At the PBEsol level, La2AlSi (Amm2) shows a polycrystalline transverse sound velocity of 2.115 km s⁻¹ and a θD from elastic constants of 236.9 K.